DFT results

compound & system & functional & remark & result \\
\hline
parallel bilayer of MgBr2 on GaSe midway between AbbA BcA and AbbA CaB stacking & sites lettered from the bottom, anions in capitals, strained to a common lattice & rev-vdW-DF2 & not checked against measurements & change in electrostatic potential from the bottom vacuum to the top vacuum 106.0 mV \\
an antiparallel bilayer of CdCl2 on GaSe in AbbA BaC stacking & sites lettered from the bottom, anions in capitals, strained to a common lattice & rev-vdW-DF2 & not checked against measurements & change in electrostatic potential from the bottom vacuum to the top vacuum 26.3 mV; rigid-layer shear (C) mode frequency 13.9 cm⁻¹; interlayer breathing mode frequency in the rigid-layer approximation 28.4 cm⁻¹ \\
a parallel bilayer of GaSe-type AlSe on HfSe2 midway between AbC AbbA and AbC BccB stacking & sites lettered from the bottom, anions in capitals, strained to a common lattice & rev-vdW-DF2 & not checked against measurements & change in electrostatic potential from the bottom vacuum to the top vacuum 81.3 mV \\
a bilayer of PtSSe (S-Pt-Se from the bottom) on PtSe2 in AbC CbA stacking & sites lettered from the bottom, anions in capitals, strained to a common lattice & HSE06-D3(BJ) on r2SCAN+rVV10 geometries & not checked against measurements & change in electrostatic potential from the bottom vacuum to the top vacuum 731.9 mV \\
two-layer stack of CdI2-type ZnBr2 atop ZrS2 in antiparallel AbC BaC order & sites lettered from the bottom, anions in capitals, strained to a common lattice & HSE06-D3(BJ) on r2SCAN+rVV10 geometries & not checked against measurements & change in electrostatic potential from the bottom vacuum to the top vacuum 45.7 mV \\
a bilayer of GaSe-type GaInSe2 (Se-In-Ga-Se from the bottom) on ZrSe2 in AbC BccB stacking & sites lettered from the bottom, anions in capitals, strained to a common lattice & HSE06-D3(BJ) on r2SCAN+rVV10 geometries & not checked against measurements & change in electrostatic potential from the bottom vacuum to the top vacuum 278.4 mV \\
a bilayer of SnSSe (S-Sn-Se from the bottom) on ZrS2 in AbC AbC stacking & sites lettered from the bottom, anions in capitals, strained to a common lattice & HSE06-D3(BJ) on r2SCAN+rVV10 geometries & not checked against measurements & change in electrostatic potential from the bottom vacuum to the top vacuum 280.8 mV \\
an antiparallel bilayer of H-WTe2 on HfS2 in AbC CbC stacking & sites lettered from the bottom, anions in capitals, strained to a common lattice & HSE06-D3(BJ) on r2SCAN+rVV10 geometries & not checked against measurements; rough, as the gap is nearly or fully closed & change in electrostatic potential from the bottom vacuum to the top vacuum 156.3 mV \\
bilayer of α-In2Se3-type Ga2Te3 (fourfold side down) in AbBcA BcCaB stacking & sites lettered from the bottom, anions in capitals & rev-vdW-DF2 & not checked against measurements; rough, as the gap is nearly or fully closed; a layer's own planes slip at some shifts, so it may keep its form only by symmetry & change in electrostatic potential from the bottom vacuum to the top vacuum -854.3 mV; rigid-layer shear (C) mode frequency 13.7 cm⁻¹; interlayer breathing mode frequency in the rigid-layer approximation 19.4 cm⁻¹ \\
bilayer of GaSe-type Ga2SSe (S-Ga-Ga-Se from the bottom) on PtSe2 in AbC CaaC stacking & sites lettered from the bottom, anions in capitals, strained to a common lattice & rev-vdW-DF2 & not checked against measurements & change in electrostatic potential from the bottom vacuum to the top vacuum 337.0 mV \\
a bilayer of ZrSSe (S-Zr-Se from the bottom) on ZrSe2 in AbC AcB stacking & sites lettered from the bottom, anions in capitals, strained to a common lattice & HSE06-D3(BJ) on r2SCAN+rVV10 geometries & not checked against measurements & change in electrostatic potential from the bottom vacuum to the top vacuum -45.9 mV \\
bilayer of MoSiGeN4 (N-Ge-N-Mo-N-Si-N from the bottom) on WSi2N4 midway between AbBcBbA BcCaCcB and AbBcBbA CaAbAaC stacking & sites lettered from the bottom, anions in capitals, strained to a common lattice & HSE06-D3(BJ) on r2SCAN+rVV10 geometries & not checked against measurements & change in electrostatic potential from the bottom vacuum to the top vacuum 596.4 mV \\